DFT results

## AuMg2 (space group #62)
r2SCAN results
calculated density: 7.20 g/cm³
E_compound − E_competing phases: -10 meV per atom
crystal binding energy relative to isolated atoms: 2.79 eV per atom
total density of states (TDOS) at EF: 0.34 per eV per atom

## S (space group C2/c)
r2SCAN+D4 results
total magnetic moment per atom: 0.0 μB per atom

## Al2Co2YLi (space group #44)
r2SCAN results
volume: 16 A^3/atom

## BaHfSeS2 (space group Pnma)
r2SCAN+rVV10 results
calculated density: 6.02 g/cm³
E_compound − E_competing phases: 20 meV per atom
crystal binding energy relative to isolated atoms: 5.63 eV per atom

## Sn4Pd4CoZr4 (space group #215)
r2SCAN+rVV10 results
G: 60 GPa
Young's modulus: 156 GPa

## Sc3AsO6 (space group #2)
r2SCAN+rVV10 results
volume: 13 A^3/atom

## Pb2HgLi (space group #47)
r2SCAN results
ΔEf: -0.1 eV per atom

## GaInPtSe5 (space group #2), non-spin-polarized
r2SCAN+rVV10 results
calculated smallest direct gap: 0.57 eV

## Fe3Ga5O12 (space group P21)
HSE06 results
calculated smallest direct gap: 4.08 eV

## Ga3KTe8Cl12 (space group #155), start: HSE06
G0W0 from HSE06 results
minimum direct G0W0 band gap (HSE06 starting point): 3.03 eV
minimum direct gap minus fundamental gap (G0W0 on HSE06): 0.05 eV

## CrCo3Li4O8 (space group #166)
r2SCAN+U results
spin-spiral energy gain over the lowest collinear state: 2.0 meV per magnetic atom
twist rate of the spin spiral: 424 ° per nm
pitch length of the magnetic spiral: 8 Å
angle away from parallel or antiparallel alignment for the spiral's nearest rotating spins: 60 degrees

## Mn4Sm2Ba2O11 (space group #72)
HSE06 results
remark: 4f levels left out
calculated smallest direct gap: 3.04 eV